formula	space group	system	method	aluminum-27 nuclear quadrupole coupling eQV_zz/h [MHz]	site spin magnetisation (Voronoi-cell integration) [electrons]
wurtzite AlN	P63mc	K on Al's site, charge -1, spin 1/2, about Cs symmetry, nucleus: Al with 4 N at 1.88 to 1.90 Å, 3.2 Å from the atom with the most spin, mean of 2 alike	r²SCAN on HSE06 geometries	2.21	-0.001
α-Al2O3	R-3c	Zn–vacancy complex (Zn_Al–V_O), charge 0, spin 1/2, about C1 symmetry, nucleus: Al with 5 O at 1.79 to 1.98 Å, 2.79 Å from the atom with the most spin	PBEsol on HSE06 geometries	5.74	0.079